Computed values

Crystal & Symmetry & System & Theory & Remark & Result \\
\hline
Ca$_3$Pd$_2$As$_4$ & #12 & (001)-oriented surface, 16.1 Å thick & r2SCAN+SOC & - & density of states within about 0.2 eV of the Fermi level 0.443 states/eV per atom \\
URhGa & #189 & - & HSEsol & - & density of states within about 0.4 eV of the Fermi level 0.498 states/eV per atom; spin polarisation near the Fermi level 8.03 %; largest spin moment on one atom 1.966 μB \\
Mg$_3$Au$_2$In$_4$ & #12 & - & DFT-HSE06 & - & density of states within about 0.4 eV of the Fermi level 0.263 states/eV per atom \\
Bi3Sb2Te2 & C2/m & (100) surface, 14.4 Å film & DFT-r2SCAN & - & surface energy 0.16 J/m2 \\
PdNi4Cu4 & I4/mmm & (001) surface, 5.3 Å film & DFT-r2SCAN & - & work function 4.78 eV \\
CoNi$_3$Cu$_2$ & #156 & - & r2SCAN+rVV10 & - & density of states within about 0.2 eV of the Fermi level 0.852 states/eV per atom; spin polarisation near the Fermi level -64.82 %; largest spin moment on one atom 1.972 μB \\
Hf$_2$TaMoSi$_2$ & #26 & - & DFT-HSE06 & doubtful: it includes the strain energy of another functional's geometry & formation energy -0.83 eV/atom \\
IrAgCs2Cl6 & Fm-3m & - & DFT-PBEsol & without LO-TO splitting & highest zone-center phonon frequency 325 cm-1 \\
Mg$_3$CdZn$_2$Se$_6$ & #8 & - & DD-r2SCANH & - & computed widest gap near the Fermi level 3.259 eV; computed gap between filled and empty levels 3.259 eV \\
FePt$_2$Ni & #123 & Cd$_\text{Ni}$, doped with 12.5% cadmium & DFT-r2SCAN & - & lattice constant a 3.884 Å; lattice constant c 3.658 Å; mean distance from the doped site to its 12 nearest neighbours 2.768 Å; change in volume per atom 1.980 % \\
In$_7$P$_5$Sb$_2$ & #8 & Fe$_\text{In}$ (site 6 of 7), substituted fraction x = 1/21 & DFT-PBEsol & doubtful: the moment doesn't fit the electron count, so bands are partly filled on this k-mesh & net spin moment of the cell 4.333 μB; largest spin moment on one atom 3.005 μB \\
AlAsSiS & - & Ga$_\text{Al}$ in a sheet, substituted fraction x = 1/12 & DFT (LDA) & doubtful: it includes the strain energy of another functional's geometry & substitution energy 0.49 eV \\